reactant complex of the gas-phase ligand exchange MoO2(acac)2 + AlCl3 → MoO2(acac)Cl + Al(acac)Cl2, singlet; acac: acetylacetonate by ωB97X-V → r(O–Al) for the extra bond linking the two reactants 1.84 Å, bond order (Mayer) of the additional O···Al bonding interaction between the reactants 0.67, Hirshfeld fragment charge (first reactant) 0.39 e
clean W(110), ordered monolayer of the thiol C11H25NS (R-SH → RS* + ½ H2, R = 11-aminoundecyl) by BEEF-vdW on rev-vdW-DF2 geometries (remark: not checked against measurements; a small difference, which magnifies errors) → ΔE per added molecule (3.54 → 4.04 molecules/nm², ΔE < 0 favorable) -1.7 eV, ΔE per added molecule (4.04 → 4.72 molecules/nm², ΔE < 0 favorable) -2.8 eV
the reaction RuCl2(CO)3* → RuCl2(CO)2* + CO* on Al-terminated RuAl(100) precovered with 1.9 CH3CH(CH2)CH3 per nm², 1.07 nm² cell by harmonic transition-state theory on optB88-vdW//rev-vdW-DF2 (remark: the same calculation in rev-vdW-DF2 missed its lab check on clean surfaces' barriers; may be too fast, as any rise to the separated fragments isn't counted) → log₁₀ of the reaction probability per gas-surface collision at 300 °C, without blocking by the layer 0.0
galena (PbS) (space group Fm-3m), strontium-on-lead substitution (SrPb) by DD-RSH-CAM (remark: this method missed its lab check) → single stable charge state of the dopant 0.00 e
thermal ALD of molybdenum films on Mo(111) from MoO2Br2, with CH3OH as the second reactant, doses: 10 Pa for 2 s then 100 Pa for 10 s, with 5 s purges by a mean-field microkinetic model on r2SCAN+rVV10//rev-vdW-DF2 (worse than guessing on published processes) (remark: this model missed its lab check; a real surface may go on oxidising; no growth of Mo, with solid MoO2 favoured; that may be false, as this functional puts deposition too far uphill) → net areal density of Mo atoms added per cycle at 100 °C 0.00 atoms/nm², net areal density of Mo atoms added per cycle at 200 °C 0.00 atoms/nm², net areal density of Mo atoms added per cycle at 400 °C 0.012 atoms/nm²
conversion of [Ni(H2O)6]²⁺ to [Ni(C6H18N4)(H2O)2]²⁺ in water with uptake of one C6H18N4 and loss of 4 H2O, ligand, in any protonation state: triethylenetetramine by r2SCAN-D4/SMD//B3LYP-D4 with 12 explicit outer waters (remark: the same calculation in ωB97M-V/SMD missed its lab check; the method's mean absolute error on like measurements is 2.9 log units) → log10 K_assoc at T = 25 °C 20.6
reaction Ti(CH3)Cl3* → TiCl3* + CH3* on Si-terminated C54-TiSi2(111) precovered with 10.3 Cl per nm², slab cell with a surface area of 1.36 nm² by RPBE//rev-vdW-DF2 (remark: the layer has a lower arrangement that the search missed; the surface itself rearranges; counts from the reactant's rearranged layer; may include a further rebuilding of the surface; it binds differently on the clean surface) → ΔEa,app (covered − clean), with gas-phase reference states 1.00 eV
Ta substituting for W at the (103)[010] symmetric tilt grain boundary in C11b WSi2, substituting for W on the boundary plane, one solute atom per 1.00 nm² by r²SCAN (remark: not checked against measurements) → ΔE_seg from a substitutional site in bulk WSi2 (negative = attractive) -0.01 eV
gas-phase reaction W(CO)5(NH3) → W(CO)5 + NH3 by a collision-limit estimate on CCSD(T)//PBE0-D3(BJ) (remark: not checked against measurements) → upper-limit estimate of log10(k∞ / s⁻¹) at T = 200 °C 1.9, upper-limit estimate of log10(k∞ / s⁻¹) at T = 300 °C 4.6, upper-limit estimate of log10(k∞ / s⁻¹) at T = 400 °C 6.4
CH3(ads) on Ir(211) with an initial acetylacetonate coverage of 1.6 per nm², 1.82 nm² cell, acac: acetylacetonate by optB88-vdW//rev-vdW-DF2 (remark: the same calculation in rev-vdW-DF2 missed its lab check on clean surfaces; the layer has a lower arrangement that the search missed; the search may have missed a lower arrangement of the layer; the clean surface's cell may differ in width) → E_ads − E_ads(clean surface), positive if weaker 0.07 eV
diffusion of the pair of substitutional Co and a vacancy on Al sites in bulk Al3Sc by r²SCAN (remark: this method missed its lab check) → migration barrier Em 1.40 eV
alpha-quartz SiO2 (space group P3221), S on O's site next to interstitial O, charge -1, spin 1/2, about C1 symmetry, nucleus: O with 2 Si at 1.62 Å, 2.77 Å from the atom with the most spin by DD-PBE0 on HSE06 geometries (remark: this charge is never the stable one) → a_iso(¹⁷O) -8.92 MHz, ¹⁷O anisotropic hfi parameter (A∥ − a)/2 -2.79 MHz, nuclear quadrupole coupling constant of ¹⁷O -5.99 MHz, site spin magnetisation (Voronoi-cell integration) 0.020 electrons
N_O substitutional defect near the Al2O3/GaN(0001) interface, 1.1 Å into amorphous Al2O3 from interface 2 (N face, (000-1), of GaN), site bonded to 3 Al by r²SCAN (remark: one site in one model; one charge is only metastable; the same calculation in HSE06 missed its lab check) → defect transition level (+1/0) above EV of GaN -0.13 eV
two parallel WSi2N4 layers sliding from AbBcBbA BcCaCcB to AbBcBbA CaAbAaC registry, P⊥ = 2 GPa, sites bottom → top, anions uppercase by optB86b-vdW (remark: the same calculation in r2SCAN+rVV10 missed its lab check) → shear domain wall width (Frenkel-Kontorova model) 5.83 nm
InMe3 adsorbed on bare amorphous Al2O3, molecular adsorption, coverage 0.90 nm⁻² by HSE06-D3//r2SCAN+rVV10 (remark: not checked against measurements; partly dissociated, with a bond stretched by over 18%; one small patch, and a learned potential made the glass; at best metastable, as a reacted form is lower in r2SCAN+rVV10) → energy of adsorption, negative when adsorption is favorable -1.86 eV
the reaction Si2H6* → 2 SiH3* on Ni-terminated δ-Ni2Si(100) (axes b < a < c) precovered with 2.9 PF3 per nm², 1.05 nm² cell by RPBE//rev-vdW-DF2 (remark: the layer rearranges into a higher form than its reference, and a lower one may exist; it may split as it lands; the barrier may be too high, as the path starts above the reactants' lowest state; the saddle has no imaginary mode on a rigid slab; the barrier may be too low, as DFT didn't follow the whole path; an earlier saddle may be higher) → activation energy (Ea) relative to the adsorbed reactant state 1.00 eV
Pd (space group Fm-3m), interstitial helium diffusion, He in 4-fold Pd coordination at the rate-determining saddle point for three-dimensional diffusion by r²SCAN (remark: run without spin, though r2SCAN would give the crystal moments) → nearest He–Pd separation 1.92 Å, distance from He to the nearest ideal Pd lattice site 1.65 Å, He hop length 1.79 Å
interstitial H near the interface of SiO2 on the polar faces of Al0.25Ga0.75N, 1.5 Å into the amorphous SiO2 from interface 1, the metal face, (0001), of Al0.25Ga0.75N against SiO2, bonded to 1 N at charge +1, bonded to 1 Al at charge -1 by HSE06 (remark: one site in one model; a metastable level; the H stays a proton, with its electrons on the stack's own atoms; this method missed its lab check; includes rebonding) → vertical CTL from q = -1 to q = 0 with respect to the Al0.25Ga0.75N VBM 0.09 eV, E_rel (q: -1 → 0, after the vertical transition) 1.45 eV, offset ΔQ of the potential energy minima in the configuration coordinate diagram, 0/-1 3.1 amu^½ Å
AlN(10-10), with one NH2 on each top Al and one H on each top N, band of the symmetric N-H stretch of weakly hydrogen-bonded NH2 bonded to Al (2 modes per cell) at the reacting site after the step N-H* + N-Hf(NH2)3* → (N)2Hf(NH2)2* + NH3 (earlier: HfCl4 binds at N-H and loses Cl as HCl, then NH3 replaces the grafted group's Cl with NH2, releasing HCl (three times)), 0.9 nm² cell by GGA-PBEsol (remark: not checked against measurements; the product may have lower forms) → infrared band strength per cell for out-of-plane polarisation 0.0 km/mol
Mg at the coincidence interface of Ir(111) with Ta-terminated WC-type TaN(0001), one solute atom per 1.02 nm², matched at 16:13 surface cells, rotated by 13.9°, TaN strained by 2.7% and 2.7% by r²SCAN (remark: not checked against measurements; an idealized interface, with no sites tried inside the TaN) → solute segregation energy to the lowest-energy site from a substitutional site in bulk Ir (negative if bound) -0.19 eV
amorphous multicomponent oxide with In, Ga and Zn cations in a mole ratio of 2:1:2, In atom (bonded to 5 O; 2.92 Å from the defect) at interstitial H (charge -1; as a hydroxyl; nearest metals Zn at 2.4 Å, Zn at 2.5 Å, In at 2.7 Å, In at 2.9 Å and In at 3.0 Å) by r²SCAN (remark: not checked against measurements; a learned potential made the glass; it may ionize in a larger cell; metals trap two of the electrons, and in HSE06 such forms are almost never as stable as charge +1; includes a lasting rearrangement of the glass; without the cell's charged background, about 0.2 eV higher per unit of positive charge; with the core hole its sign may differ) → initial-state In 1s binding energy relative to the average for indium in the defect-free film 0.01 eV, initial-state In 1s core-level binding energy shift relative to the same atom in the defect-free structure -0.09 eV
In-Zn-O in the amorphous phase (In:Zn at. ratio 1:3), O atom (bonded to 1 In and 3 Zn; 3.04 Å from the defect) at interstitial H (charge -1; as H on metal; nearest metals Zn at 1.6 Å, In at 1.9 Å, Zn at 2.4 Å, Zn at 3.1 Å and Zn at 3.4 Å) by HSE06 on r2SCAN geometries (remark: such values missed their lab check; a learned potential made the glass; usually not the lowest form at this charge) → ¹⁷O quadrupole coupling C_Q (eQV_zz/h) -3.79 MHz
CH2CHCHCH2 adsorbed on Al-terminated Ni2Al3(10-11) by detailed balance with unit sticking on r2SCAN+rVV10//rev-vdW-DF2 (remark: the same calculation in rev-vdW-DF2 missed its lab check on binding energies) → common logarithm of the desorption rate coefficient k_des in s⁻¹ at 200 °C -11.0, common logarithm of the desorption rate coefficient k_des in s⁻¹ at 300 °C -6.0, common logarithm of the desorption rate coefficient k_des in s⁻¹ at 400 °C -2.4
monoclinic (P21/c) HfO2 with La on 6.25% of the cation sites and Ta on 6.25% of the cation sites, clamped to the polar phase's (001) plane at 0% biaxial strain, in its own lowest orientation, one quasi-random Hf28La2Ta2O64 cell by r2SCAN+rVV10 → mean La charge state from Bader partitioning, positive for electron loss 2.13 e